First-principles data

Compound, Space group, System, Theory, Remark, Result
SrMnRuAs2(103) slab, "I-4m2, No. 119", half a layer of Mn termination above Ru, r²SCAN, -, electron work function 3.46 eV
Ca2MgO3, "P-3m1, No. 164", Li_{Ca}, r2SCAN with HSE06 band edges, further charges may be stable, "spectral width of the emission at T = 300 K (e⁻ capture, initial q = 0) 0.67 eV"
In4As3P, Pmm2, P vacancy, r2SCAN+rVV10 with HSE06 band edges, -, charge-state transition level (+1/−1) referenced to the VBM 0.45 eV; charge-state transition level (+1/−1) under the CBM 0.18 eV
BaCaMgSbP, "Cmc21, No. 36", V_{Sb}, r2SCAN+rVV10 with HSE06 band edges, further charges may be stable, N_unpaired (q = +2) 1; N_unpaired (q = +1) 0.00
2H-CuAlO2, -, Al_{Cu}, r2SCAN with HSE06 band edges, -, N_unpaired (q = +2) 0.00; N_unpaired (q = +1) 1; N_unpaired (q = 0) 0.00; N_unpaired (q = -1) 1
Cu2ZnSn0.25Ge0.75S4, "I-4, No. 82", chemically disordered alloy, HSE06, -, "band gap to the lowest conduction band at (0.5, 0.5, 0) on the Brillouin zone boundary 1.95 eV"
YAg2Si2(112) slab, "I4/mmm, No. 139", Si termination above YAg2, r²SCAN, -, mean in-plane tensile surface stress 1.5 N/m
β-Ga2O3, C2/m, In on Ga's site next to Li on Ga's site, HSE06, -, E_bind for In_{Ga} (q = 0) + Li_{Ga} (q = 0) → (In_{Ga}-Li_{Ga}) (q = 0) (isolated defects minus complex) 0.10 eV; E_bind for In_{Ga} (q = 0) + Li_{Ga} (q = -1) → (In_{Ga}-Li_{Ga}) (q = -1) (isolated defects minus complex) 0.07 eV; E_bind for In_{Ga} (q = 0) + Li_{Ga} (q = -2) → (In_{Ga}-Li_{Ga}) (q = -2) (isolated defects minus complex) 0.00 eV
GaN, -, N_{Ga}, HSE06, -, 300 K emission peak width (FWHM) for capture of a VBM hole by the 0 charge state 0.53 eV
BaMg2Bi2(101) slab, "I4/mmm, No. 139", "Bi termination above Mg, from the bulk band edges", HSE06, -, valence band maximum below the vacuum level 4.35 eV
MgCu2-type SrAl2(100) slab, "Fd-3m, No. 227", half a layer of Sr termination above 2 Al, r²SCAN, -, mean in-plane tensile surface stress 0.4 N/m
Zr6FeZn2(10-10) slab, "P-62m, No. 189", Zr termination above Zn, r²SCAN, -, electron work function 3.73 eV
GeAsP, C2, -, r2SCAN+rVV10, -, "1L electron affinity 3.77 eV; overall nucleus-to-nucleus thickness of the 2D sheet 3.08 Å; monolayer strain on release from the crystal 0.0 %; layer-to-layer distance in the crystal 6.00 Å; d_min (interlayer, atom to atom) 3.48 Å"
Ti6Ga2O(100) slab, "Fm-3m, No. 225", "Ti2Ga2 termination above Ti4O, from the bulk band edges", r²SCAN, -, valence band maximum below the vacuum level 3.84 eV
YIrSi(100) slab, "Pnma, No. 62", half a layer of Y termination above Ir, r²SCAN, -, "shift of the outer Y atoms toward the vacuum, relative to the slab midplane -0.24 Å"
TiBi, "P4/nmm, No. 129", -, r2SCAN+rVV10, -, total DOS at the Fermi energy calculated with SOC 0.72 per eV per atom